Calculated properties

Q: What does r²SCAN+rVV10//rev-vdW-DF2 give for the decomposition of surface-bound (CH3)3CNH to surface-bound (CH3)3CN and hydrogen adatom on Mo(321) (remark: not checked against measurements)?
A: The ΔE_rxn (species adsorbed separately) is -0.65 eV.

Task: estimate the ωB97X-D3(BJ) result for gaseous Ir(acac)(CO)⁻ (doublet, anion of: (acetylacetonato)(carbonyl)iridium).
Answer: Hirshfeld atomic charge of Ir -0.17 e, Hirshfeld charge on the acac ligand -0.49 e, q_Hirshfeld(CO) -0.34 e, Hirshfeld spin population on the Ir atom 0.94, Hirshfeld spin population on the acetylacetonato ligand 0.07 and Hirshfeld N_α − N_β for the carbonyl ligand -0.01

Q: What does rev-vdW-DF2 give for AlH(hfac) adsorbed on Al-terminated θ-CuAl2(001) (hfac: hexafluoroacetylacetonate) (remark: this method missed its lab check)?
A: The reaction energy of formation from solid aluminum and the gases H2O, CH4, HF and H2 is 6.14 eV.

Q: What does PBEsol ΔSCF on r²SCAN+rVV10 geometries give for a Cl atom (in Cl3Hf; bonded to Hf, and to Si of the surface; one of 3 alike) of the adsorbed product of the step HfCl4 → HfCl3* + Cl* on beta-Si3N4 (0001) (clean surface) (coverage 0.67 per nm²) (remark: its lab check passed, but had no case like this; the surface is metastable, as it has a lower form; the product may have lower forms)?
A: The Cl 2p3/2 XPS binding energy referred to the vacuum level of the surface before adsorption and calibrated to a single measured peak is 205.94 eV.

Task: estimate the LAK on r²SCAN geometries result for a Ga atom (bonded to 4 O; 3.57 Å from the defect) at interstitial H (charge +1; as a hydroxyl; nearest metals Ga at 2.4 Å, Ga at 2.6 Å, In at 2.7 Å, In at 2.8 Å and In at 2.8 Å) in am-InGaZnO4 (remark: such values missed their lab check; a learned potential made the glass).
Answer: nuclear quadrupole coupling constant C_Q of ⁷¹Ga -14.8 MHz

Q: What does transition-state theory on r²SCAN+rVV10 give for tetrakis(dimethylamido)hafnium adsorbed on a full inhibitor layer of (dimethylamino)trimethylsilane (bound by SiMe3(NMe2) + H* → SiC3H9* + C2H7N; 3.9 per nm²) on a-Ta2O5 slab with 4.7 surface OH per nm² (1.27 nm² cell) (remark: not checked against measurements; one patch of a glass that a learned potential made; the slab has a lower form; with estimated vibrations)?
A: The log10(k_des/s⁻¹) for molecular desorption at 150 °C is 12.2.

Task: estimate the DFT-r2SCAN result for Cl_O in amorphous Ga-Zn oxide (Ga:Zn = 1:5) (charge +1, as a chloride ion, with Cl bonded to Zn at 2.16 Å, Zn at 2.70 Å, Zn at 2.71 Å, Zn at 2.77 Å) (remark: a learned potential made the glass).
Answer: highest local vibrational mode frequency of the defect (harmonic, frozen host) 299 cm⁻¹ and Bader charge q_Bader of that Cl -0.60 e

Q: What does DFT-HSE06 give for an interstitial C defect in the near-interface region of a SiO2/4H-SiC(1-100) stack (0.1 Å into the amorphous SiO2 from interface 1, bonded to 1 C + 1 O + 1 Si at charge +2, bonded to 1 C + 3 Si at charge -2) (remark: one site in one model)?
A: The net spin polarization N↑ − N↓ in charge state 0 is 0.00 Bohr magnetons, the shortest interatomic distance from the C atom to a bonded neighbour, O, charge state 0 is 1.212 angstrom and the IAO charge of the C atom, charge state 0 is 0.06 e.

Task: estimate the DFT-HSE06 result for a Ga vacancy near the interface of Al2O3 on GaN(0001) (1.6 Å into the GaN from interface 2, the N face, (000-1), of GaN against Al2O3, at a site bonded to 4 N, Fermi level at the VBM of GaN, against α-Ga) (remark: one site in one model; the defect moves or rebonds away from this site; a hybrid's energy for a metal is a doubtful reference; not checked against measurements).
Answer: formation energy (q = +3) 3.40 eV, formation energy (q = +2) 4.44 eV and formation energy (q = +1) 6.32 eV

Q: What does DFT-r2SCAN give for an O atom (bonded to 3 Ga; 2.90 Å from the defect) at interstitial H (charge -1; as H on metal; nearest metals Zn at 1.7 Å, Zn at 1.7 Å, Ga at 2.8 Å, Ga at 3.0 Å and Ga at 3.4 Å) in amorphous phase of In-Ga-Zn-O with 1:3:2 cation stoichiometry (remark: not checked against measurements; a learned potential made the glass; usually not the lowest form at this charge; without the cell's charged background, about 0.2 eV higher per unit of positive charge; with the core hole its sign may differ)?
A: The initial-state ΔBE(O 1s) vs. the O mean in the defect-free film is 0.08 eV and the ΔE_B(O 1s, initial state) with respect to the same site in the defect-free cell is -0.15 eV.

Task: estimate the DFT-r2SCAN result for rhombohedral Al2O3 (R-3c) (corundum-type structure, in tension along [2-1-10], other stresses relaxed).
Answer: elastic strain energy per atom under a tensile strain of 1% 1.1 meV per atom, elastic strain energy per atom under a tensile strain of 2.5% 7.0 meV per atom, elastic strain energy per atom under a tensile strain of 5% 27.1 meV per atom, elastic strain energy per atom under a tensile strain of 7.5% 58.7 meV per atom, elastic strain energy per atom under a tensile strain of 10% 99.6 meV per atom and elastic strain energy per atom under a tensile strain of 12.5% 147.2 meV per atom

Q: What does LAK ΔSCF on r²SCAN geometries give for a metal with a share of the trapped electrons at interstitial H (charge -1; with two electrons trapped on metals) in amorphous phase of In-Ga-Zn-O with 5:1:3 cation stoichiometry (remark: not checked against measurements; a learned potential made the glass; most sites may ionize in a larger cell; some sites aren't minima in HSE06; most sites include a lasting rearrangement of the glass; most sites are probably less stable than at charge +1)?
A: The site-to-site variation (1σ) in the In 3d core-level shift across the 21 sites where the atom in question is In is 0.25 eV.

Q: What does r²SCAN+rVV10 give for o-Hf0.75Zr0.25O2 (Pca2₁, polar) with 1.56% of O sites vacant and uncompensated (stress-free, one quasi-random Hf24Zr8O63 cell)?
A: The volume per cation is 33.24 Å³ and the mean polar displacement of the anions from their fluorite sites is 0.294 angstrom.

Q: What does RPBE give for Al substituting for Cu at the metastable form of the coincidence interface of Al-terminated θ-CuAl2(001) with Ta-terminated WC-type TaN(0001) (one antisite atom per 1.08 nm², matched at 3:15 surface cells, rotated by 15°, TaN strained by 0.1% and -3.7%) (remark: not checked against measurements; an idealized interface, with no sites tried inside the TaN; the clean interface may be only metastable)?
A: The solute segregation energy to the energetically preferred site from a substitutional site in bulk CuAl2 (negative if bound) is -0.91 eV.

Q: What does r²SCAN+rVV10 give for the reaction SiHCl3(g) + H* → SiHCl2* + HCl(g) (exchange with a surface group; the two bonds swap partners) at a surface Ge atom next to Si on Si(001)-2x1:H (2.36 nm² cell) (remark: not checked against measurements)?
A: The binding energy before reaction (negative if bound) is -0.26 eV, the E(separated products) − E(separated reactants) is 0.47 eV, the E_rxn with the gaseous product still adsorbed, relative to the separated reactants is 0.31 eV and the energy cost of desorbing the gaseous product from the surface is 0.16 eV.

Q: What does DFT-r2SCAN give for a Ga atom (bonded to 4 O at 1.80 to 1.88 Å) in amorphous phase of In-Ga-Zn-O with 2:3:1 cation stoichiometry (defect-free, quenched sample 1) (remark: such values missed their lab check; a learned potential made the glass)?
A: The nuclear quadrupole coupling constant C_Q of ⁷¹Ga is 19.0 MHz and the asymmetry parameter of the nuclear quadrupole interaction is 0.23.

Task: estimate the ωB97M-V with measured sublimation enthalpies result for the reaction Ir(cod)Cp(g) + 5/4 CH3CH2OH(g) → Ir(s) + 13/8 cod(g) + 5/4 CH3CHO(g) (cod: 1,5-cyclooctadiene) (remark: this method missed its lab check).
Answer: ΔH_298K for the reaction 0.29 eV

Task: estimate the rev-vdW-DF2 result for the dissociation step CHCHC(ad) → CHC(ad) + CH(ad) on Co/Si-terminated CoSi(100) precovered with 16.2 × 10¹⁴ Si atoms/cm² (1.17 nm² cell) (remark: not checked against measurements; the surface itself rearranges; the layer rearranges into a lower form than its reference; the layer is metastable).
Answer: ΔE_rxn (species adsorbed separately) -0.58 eV

Q: What does DFT-r2SCAN give for the (111) CTB in cubic Ag (Fm-3m) (under 3% tensile strain along the plane's normal, counting the work against that constant stress) (remark: rough)?
A: The excess volume per unit fault area, ΔV/A is 0.01 angstrom.

Q: What does RPBE on rescaled rev-vdW-DF2 geometries give for N-terminated ε-TaN(10-11) with one Ta atom 3.3 Å below the surface replaced by B (B relaxes off the site) (remark: the same calculation in rev-vdW-DF2 missed its lab check on pure metals)?
A: The reaction energy of B-for-Ta substitution by BH3 gas, with 3/2 H2(g) and solid Ta as by-products is 2.68 eV.

Task: estimate the ωB97M-V//ωB97X-D3(BJ) result for the Rh(CO)⁻ + PH3 dissociation channel of gas-phase Rh(CO)(PH3)⁻ (remark: not checked against measurements; unsure, as CCSD(T) disagrees).
Answer: D(0 K) 1.51 eV

Q: What does r²SCAN+rVV10 give for initially bare rutile TiO2(110), after replacing 2.6 O per nm² by 2 F each (1.15 nm² cell) (remark: sensitive to the slab's thickness)?
A: The ΔE_vac vs. the unmodified surface (referenced to the potential deep in the slab) is 0.89 eV.

Q: What does RPBE//r²SCAN+rVV10 give for the etch step *AlBr2 + *Br → AlBr3(g) (the Al is an adatom, and takes Br from the terrace) on Al(111) whose terrace holds 0.9 Br atoms per nm² (1.10 nm² cell) (remark: not checked against measurements)?
A: The energy change of reaction through to fully separated products is 0.26 eV, the energy of reaction to the adsorbed products, desorption energy not included is -0.24 eV and the desorption energy of the gaseous reaction product is 0.51 eV.

Task: estimate the ωB97X-D3(BJ) result for the gas-phase oxidative addition PtCl2(CO) + HI → PtHCl2I(CO).
Answer: Hirshfeld partial charge on the Pt atom of the first reactant 0.41 e, d(I–H) of the reacting bond in the second reactant 1.61 angstrom, I–H Mayer bond order in the second reactant (reacting bond) 0.99 and net atomic charge of I in the second reactant from Hirshfeld analysis -0.06 e

Q: What does DFT-r2SCAN give for the 12 O atoms (those within 4 Å of the defect) at interstitial H (charge -1; as H on metal; nearest metals Ga at 1.7 Å, Ga at 2.0 Å, Ga at 2.2 Å, Ga at 2.7 Å and Ga at 2.9 Å) in amorphous Ga-Zn oxide (Ga:Zn = 5:1) (remark: not checked against measurements; a learned potential made the glass; usually not the lowest form at this charge; without the cell's charged background, about 0.2 eV higher per unit of positive charge)?
A: The mean initial-state chemical shift in O 1s binding energy with respect to the same sites in the defect-free host is -0.13 eV.

Q: What does ωB97M-V//r²SCAN+rVV10 give for SiCl4/a-SiO2 with 4.1 surface Si-CH3 groups per nm² (coverage 0.69 per nm², reacted: split into SiCl3 (on O) and Cl (on Si), 1 Si-Cl bond opened) (remark: not checked against measurements; one small patch, and a learned potential made the glass; other products may be lower)?
A: The ΔE_ads, reactive, from the gas phase (exothermic < 0) is -1.86 eV.

Task: estimate the DFT-PBEsol result for a single Ru adatom on 1.5% biaxially tensile-strained Cu(110) (remark: not checked against measurements; the adatom is metastable, as it's lower once it enters or rearranges the surface).
Answer: E_d (hopping, easiest direction) 0.430 eV, hopping diffusion barrier along the second easiest direction 2.065 eV and surface exchange barrier 0.361 eV

Q: What does TASK on r²SCAN geometries give for 4H-SiC (P63mc) with N on 1.56% of the Si sites (7.6×10²⁰ cm⁻³) (periodic array of neutral dopants, site beside 4 C (quasi-cubic), at the undoped r2SCAN lattice, site symmetry m, no spin-orbit coupling) (remark: not checked against measurements; another form is close in energy, and other methods may prefer it)?
A: The theoretical mean energy of the second-lowest minority-spin impurity band in the gap (above the valence band edge) is 2.09 eV, the theoretical bottom of the second-lowest minority-spin impurity band in the gap (above the valence band edge) is 1.85 eV, the theoretical top of the second-lowest minority-spin impurity band in the gap (above the valence band edge) is 2.20 eV, the filling of the second-lowest minority-spin impurity band in the gap is 0.0 %, the share on N of the second-lowest minority-spin impurity band in the gap is 28 % and the neighbor-atom character around N of the second-lowest in-gap impurity band in the minority-spin channel is 32 %.

Task: estimate the r²SCAN+rVV10 result for BuPO3H2 adsorbed on bare α-MoO3(010) (coverage 0.77 per nm², intact) (remark: not checked against measurements).
Answer: binding energy to the surface (negative if bound) -1.02 eV

Q: What does DFT-r2SCAN give for a Zn atom (bonded to 4 O; 3.91 Å from the defect) at an O vacancy (charge 0; the missing O was bonded to 3 Ga; nearest metals Ga at 1.5 Å, Ga at 1.7 Å, Ga at 2.3 Å, Ga at 3.1 Å and Zn at 3.1 Å) in amorphous phase of In-Ga-Zn-O with 1:4:1 cation stoichiometry (remark: not checked against measurements; a learned potential made the glass; with the core hole its sign may differ)?
A: The initial-state ΔBE(Zn 1s) vs. the Zn mean in the defect-free film is 0.30 eV and the ΔE_B(Zn 1s, initial state) with respect to the same site in the defect-free cell is 0.06 eV.

Task: estimate the CCSD(T)//ωB97X-D3(BJ) result for the reaction SiHFClBr(g) + e⁻ → SiHFBr(g) + Cl⁻(g) (remark: not checked against measurements).
Answer: thermochemical threshold at 0 K 1.30 eV

Task: estimate the DFT (LDA) result for a stack of α-In2Se3-type In2S3 (fourfold side up), α-In2Se3-type In2S3 (fourfold side down) and α-In2Se3-type In2S3 (fourfold side down) (bottom to top) in AcBbA BaAcB AbBcA stacking (sites lettered from the bottom, anions in capitals) (remark: not checked against measurements).
Answer: lattice constant (fixed at the monolayer value) 3.824 angstrom